Computed values

| Compound | Case | Method | Remark | Quadrupole coupling C_Q of ⁷¹Ga [MHz] |
|---|---|---|---|---|
| amorphous InGaZnO4 (cooled at 3 K/ps) | Ga atom (bonded to 4 O; 3.86 Å from the defect) at an O vacancy (charge 0; the missing O was bonded to 2 In and 1 Zn; nearest metals Zn at 1.6 Å, In at 1.9 Å, In at 1.9 Å, Ga at 3.3 Å and Zn at 3.6 Å) | HSE06 on r2SCAN geometries | such values missed their lab check; a learned potential made the glass | 12.5 |